Compound & Space group & System & expt. & Functional & Remark & Computed E$_{gap}$ [eV] \\
\hline
HgPb₂SeSnTe₃ & Pm, no. 6 & - & - & DFT-HSE06 & doubtful: the cells may differ in a second way, such as a distortion that only some of them made, so their differences needn't come from the stated change & 0.32 \\
Ag2Se & Pnma & (010) surface, 7.2 Å film & bulk Ag2Se (β): band gap = 0.07 eV & HISS+SOC & - & 0.95 \\
In2TeS & R3m & sheet, 2 layers & - & r2SCAN+D3(BJ) & - & 0.90 \\
RaI$_{2}$Br$_{2}$ & P1, #1 & - & - & r2SCANh & - & 2.57 \\
ScBiSe & P4/nmm & (110) surface, 8.1 Å film & - & DFT-PBEsol & - & 0.00 \\
CdTe & P4$_{2}$/mnm, #136 & - & CdTe (phase not stated): band gap = 1.44 eV (298 K, one of two polymorphs) & DFT-HSE06 & - & 1.64 \\
CuIrS$_{2}$ & P2$_{1}$/m, #11 & (010) facet, film thickness 12.5 Å & - & DFT-HSE06 & - & 1.13 \\
V$_{2}$PdNi & Cmmm, #65 & - & - & r2SCAN+rVV10 & - & 0.00 \\